First-principles data

compound  space group  system  method  DOS within ~0.2 eV of E_F [states/eV per atom]
Nb2MnPd  P4/mmm  (1 1 0)-oriented surface, 4.1 Å thin film  PBEsol  1.088